We ran GGA-PBEsol on manganese zinc telluride (Mn2ZnTe3) (P-3m1, no. 164) (-1% [0001] uniaxial strain) and found that its N(E) within ~0.2 eV of EF is 0.505 states/eV per atom, its degree of spin polarisation around EF is -2.22 % and its largest atomic spin magnetic moment is 3.653 μ_B.
We ran GGA-PBEsol on MgAl (R-3m) and found that its lowest zone-center optical phonon frequency (negative if imaginary) is 152.6 cm⁻¹.
When scandium calcium bismuth oxide (ScCa2BiO6) (P4/mmm, no. 123) is calculated with MACE-MPA-0 (machine-learned potential), the enthalpy of formation is -2.38 eV per atom.
When scandium ruthenium phosphide (ScRuP) (P-62m, no. 189) (+2% (0001) biaxial strain, out-of-plane dimension fixed) is calculated with DFT-LDA, the N(E) within ~0.2 eV of EF is 0.353 states/eV per atom.
When rutile (TiO2) is calculated with GW (G0W0@LDA), the theoretical minimum direct band gap is 3.268 eV. In the lab, it shows a smallest direct gap of 3.2 eV (rutile).
We ran PET-OMat-S (machine-learned potential) on Ir3CdN (Pm-3m) and found that its K0 is 233 GPa.
We ran GGA-PBEsol on Zn3N2O8 (P21/c, no. 14) and found that its lowest zone-center optical phonon frequency (negative if imaginary) is -52.55 cm⁻¹.
We ran GFN1-xTB (tight binding) on Si3C2 (Imm2, no. 44) and found that its N(E) within ~0.2 eV of EF is 0.192 states/eV per atom.
When Zn3P2O8 (C2/c, no. 15) (+2.4% [010] uniaxial strain) is calculated with HSE06@PBE, the theoretical bandgap energy is 5.30 eV.
We ran GFN1-xTB (tight binding) on indium gallium aluminum nitride (In2Ga3AlN6) (Cm, no. 8) and found that its elastic-constant Debye temperature TD is 381.9 K.
We ran HSE06@PBE on aluminum indium nitride (Al2InN3) (Cmc21, no. 36) and found that its theoretical minimum direct band gap is 3.314 eV.
We ran GW (G0W0@PBE) on SnGeSi6 (Pm) (+1.5% uniaxial strain along [010]) (remark: doubtful: the step to a band edge, which was taken from another method's bands, may not hold here) and found that its theoretical minimum direct band gap is 0.751 eV.
We ran r²SCAN on an isolated sheet of ordered GaSe0.25S0.75 (+1.6% in-plane uniaxial strain perpendicular to the shortest lattice vector, other dimensions fixed) and found that its average electron effective mass is 0.21 m_e.
We ran GGA-PBEsol on Al2Sc2InGa2N7 (Imm2) and found that its theoretical minimum direct band gap is 1.432 eV.
We ran r²SCAN on titanium hafnium niobium oxide (TiHf2NbO8) (Cmm2, no. 35) and found that its magnetic moment per atom is 0.08 μ_B/atom.
We ran r²SCAN on silver selenide (Ag2Se) (Cmce, no. 64) (using the Ag2Te cell parameters) and found that its average distance from each atom to its closest neighbor is 2.863 Å and its ⟨d⟩ from the Se site to its 8 NNs is 2.922 Å.